{"compound": "SnAl3In2Ba5", "space_group": "P-6m2, No. 187", "method": "r2SCAN", "interband contribution to ε2 at 0.5 eV": 13, "interband contribution to ε2 at 0.75 eV": 17, "interband contribution to ε2 at 1 eV": 25, "interband contribution to ε2 at 1.25 eV": 24, "interband contribution to ε2 at 1.5 eV": 20, "interband contribution to ε2 at 2 eV": 17}
{"compound": "Mn2ErSi2", "space_group": "I4/mmm, No. 139", "method": "r2SCAN", "interband contribution to ε2 at 0.5 eV": 31, "interband contribution to ε2 at 0.75 eV": 31, "interband contribution to ε2 at 1 eV": 28, "interband contribution to ε2 at 1.25 eV": 23, "interband contribution to ε2 at 1.5 eV": 23, "interband contribution to ε2 at 2 eV": 17}
{"compound": "W5NbTa6", "space_group": "Immm, No. 71", "method": "r2SCAN", "interband contribution to ε2 at 3 eV": 17, "interband contribution to ε2 at 5 eV": 22}
{"compound": "AlCu2Pt8", "space_group": "C2/m, No. 12", "method": "r2SCAN", "interband contribution to ε2 at 0.5 eV": 117, "interband contribution to ε2 at 0.75 eV": 83, "interband contribution to ε2 at 1 eV": 64, "interband contribution to ε2 at 1.25 eV": 53, "interband contribution to ε2 at 1.5 eV": 48, "interband contribution to ε2 at 2 eV": 29}
{"compound": "Sc3CaSe4", "space_group": "Cmmm, No. 65", "method": "r2SCAN", "interband contribution to ε2 at 3 eV": 1.2, "interband contribution to ε2 at 5 eV": 7.7}
{"compound": "Ca2Ag4Zn5", "space_group": "Fmmm", "method": "r2SCAN", "interband contribution to ε2 at 0.5 eV": 79, "interband contribution to ε2 at 0.75 eV": 52, "interband contribution to ε2 at 1 eV": 29, "interband contribution to ε2 at 1.25 eV": 18, "interband contribution to ε2 at 1.5 eV": 17, "interband contribution to ε2 at 2 eV": 13}
{"compound": "Ga8AgPd2", "space_group": "C2/m, No. 12", "method": "r2SCAN", "interband contribution to ε2 at 0.5 eV": 93, "interband contribution to ε2 at 0.75 eV": 82, "interband contribution to ε2 at 1 eV": 65, "interband contribution to ε2 at 1.25 eV": 52, "interband contribution to ε2 at 1.5 eV": 42, "interband contribution to ε2 at 2 eV": 30}
{"compound": "Zn2Au2Ag", "space_group": "P4/mbm, No. 127", "method": "r2SCAN", "interband contribution to ε2 at 0.5 eV": 64, "interband contribution to ε2 at 0.75 eV": 44, "interband contribution to ε2 at 1 eV": 26, "interband contribution to ε2 at 1.25 eV": 19, "interband contribution to ε2 at 1.5 eV": 24, "interband contribution to ε2 at 2 eV": 18}
{"compound": "Ni3YSi3", "space_group": "I4/mmm, No. 139", "method": "r2SCAN", "interband contribution to ε2 at 3 eV": 13, "interband contribution to ε2 at 5 eV": 8.4}
{"compound": "SrAsP2", "space_group": "C2/m, No. 12", "method": "r2SCAN", "interband contribution to ε2 at 3 eV": 10, "interband contribution to ε2 at 5 eV": 10}
{"compound": "IrCeSi2", "space_group": "Cmcm, No. 63", "method": "r2SCAN", "interband contribution to ε2 at 0.5 eV": 82, "interband contribution to ε2 at 0.75 eV": 50, "interband contribution to ε2 at 1 eV": 41, "interband contribution to ε2 at 1.25 eV": 30, "interband contribution to ε2 at 1.5 eV": 25, "interband contribution to ε2 at 2 eV": 17}
{"compound": "Sr2LaIr", "space_group": "Amm2", "method": "r2SCAN+rVV10", "interband contribution to ε2 at 3 eV": 7.5, "interband contribution to ε2 at 5 eV": 4.1}
{"compound": "PuTbPBr2", "space_group": "P3m1, No. 156", "method": "r2SCAN+rVV10", "interband contribution to ε2 at 0.5 eV": 4.7, "interband contribution to ε2 at 0.75 eV": 10, "interband contribution to ε2 at 1 eV": 18, "interband contribution to ε2 at 1.25 eV": 6.2, "interband contribution to ε2 at 1.5 eV": 4.8, "interband contribution to ε2 at 2 eV": 2.2}
{"compound": "CoMnNbTi", "space_group": "P4mm, No. 99", "method": "r2SCAN", "interband contribution to ε2 at 3 eV": 29, "interband contribution to ε2 at 5 eV": 13}
{"compound": "Hf6RhTe2", "space_group": "P-62m", "method": "r2SCAN", "interband contribution to ε2 at 3 eV": 16, "interband contribution to ε2 at 5 eV": 9.5}
{"compound": "CaLa3Ir2", "space_group": "Ibam", "method": "r2SCAN", "interband contribution to ε2 at 0.5 eV": 57, "interband contribution to ε2 at 0.75 eV": 44, "interband contribution to ε2 at 1 eV": 29, "interband contribution to ε2 at 1.25 eV": 26, "interband contribution to ε2 at 1.5 eV": 18, "interband contribution to ε2 at 2 eV": 10}